Computed values

With r2SCAN+rVV10, we obtain for an O atom (in C9H23Al2O2; bonded to C and 2 Al; one of 2 alike) of the adsorbed product of the step O-SiMe3* + [AlMe2(OiPr)]2 → O-Al2Me3(OiPr)2* + SiMe4 (earlier: SiMe3(NMe2) binds at O-H and loses NMe2 as HNMe2) on α-cristobalite SiO2(101) with 4.9 Q³ silanols/nm² (at a coverage of 0.61/nm²) (remark: the product may have lower forms) a bond length O-C of 1.45 Å, a shortest bond length O-Al of 1.82 Å, a longest bond length O-Al of 1.86 Å and a height above the adsorbate-free surface's top heavy atom of 2.1 Å.